Simulation summary

We ran ωB97X-D3(BJ) on the gas-phase ligand exchange Ru(MeCp)2 + AlCl3 → Ru(MeCp)Cl + Al(MeCp)Cl2 and found that its Ru-Cl distance (new bond in the first product) is 2.26 Å, its Ru-Cl Mayer bond order (new bond in the first product) is 0.88, its Hirshfeld charge on the Ru in the first product is 0.32 e, its Al-C distance (new bond in the second product) is 2.19 Å, its Al-C Mayer bond order (new bond in the second product) is 2.15 and its Hirshfeld charge on the Al in the second product is 0.46 e.
When the gas-phase ligand-exchange reaction RuCl4 + Si2H6 → RuHCl3 + SiH3SiH2Cl is calculated with ωB97X-D3(BJ) (remark: a ground state's spin is unsure), the Ru-Cl distance (reacting bond in the first reactant) is 2.16 Å, the Ru-Cl Mayer bond order (reacting bond in the first reactant) is 1.10 and the Hirshfeld charge on the Ru in the first reactant is 0.51 e.